Simulation summary

Co5Ru4 (I4/mmm), on the lattice of Co5Pt4 / rSCAN / density of states N(E) averaged over approximately EF ± 0.2 eV: 0.893 states/eV per atom / near-EF spin polarization: -19.02 % / largest single-site spin moment (m_max): 2.007 Bohr magnetons
MgAl2GeO6 (P-3m1), -0.8% biaxial strain in the (0001) plane / rev-vdW-DF2 (remark: doubtful: the gap is so narrow that the bands may be crossed or inverted) / calculated energy band gap: 0.0 eV
titanium monoselenide (P-6m2) / DFT (PBEsol) / density of states N(E) averaged over approximately EF ± 0.2 eV: 0.214 states/eV per atom / mean magnitude of the group velocity on the Fermi surface: 2.294 10⁵ m/s / Hill shear modulus: 90.72 GPa / VRH Young's modulus: 220.7 GPa / C11: 200.2 GPa / C12: 71.03 GPa
PtCuAl2 (Cmme) / r2SCAN+rVV10 / calculated energy band gap: 0.0 eV
Nb6MoCo5 (Immm) / mTASK / density of states N(E) averaged over approximately EF ± 0.4 eV: 0.468 states/eV per atom / near-EF spin polarization: 32.57 % / largest single-site spin moment (m_max): 1.938 Bohr magnetons
C7H7FO4 (P-1) / HSE06+D3 / density ρ: 1.579 g/cm^3 / avg. NN distance rNN: 1.128 Å / cell length a: 3.689 Å / b-axis length: 7.799 Å / cell parameter along the c axis: 12.98 Å / average F-site bond length (first coordination sphere): 1.356 Å
Ti2V2C3 (C2/m), -2.25% biaxial strain in the (001) plane, other dimensions held / PET-MAD-S 1.6 (machine-learned potential) / total energy per atom referenced to zero strain: 15.92 meV per atom / average in-plane stress (σxx + σyy)/2 (tensile > 0): -11.29 GPa
LaRu2GeSi (I4mm), +0.75% biaxial strain in the (001) plane / DFT (r2SCAN) / out-of-plane strain normal to (001): -0.650 %
Y4S3O4 (Amm2) / SevenNet-l3i5 (machine-learned potential) (remark: without LO-TO splitting) / highest phonon wavenumber at q = 0 (without LO–TO splitting): 555 cm-1
InAgS (R-3m) / PET-OMat-S (machine-learned potential) / ΔEf: 0.0 eV/atom
NiAlCl6 (C2/m) / rev-vdW-DF2 / calculated energy band gap: 0.0 eV
GdAu2Si2 (P4/nmm) / PBEsol+SOC / density of states N(E) averaged over approximately EF ± 0.2 eV: 0.488 states/eV per atom / largest single-site spin moment (m_max): 6.699 Bohr magnetons / maximum absolute local orbital moment: 0.123 Bohr magnetons
Yb2Eu2Bi2O (I4/mmm) / hybrid DFT (HSE06) (remark: 4f moments left out) / magnetization M: 2.0 μ_B/atom
CdZnPbSe4 (I-4) / PET-OMat-S (machine-learned potential) (remark: without LO-TO splitting) / highest phonon wavenumber at q = 0 (without LO–TO splitting): 192 cm-1
Lu5HfN6 (C2/m) / DFT (r2SCAN) / density of states N(E) averaged over approximately EF ± 0.4 eV: 0.111 states/eV per atom
ScGaAl2O6 (P-3m1) / SevenNet-l3i5+D3(BJ) (machine-learned potential) / bulk modulus K: 208 GPa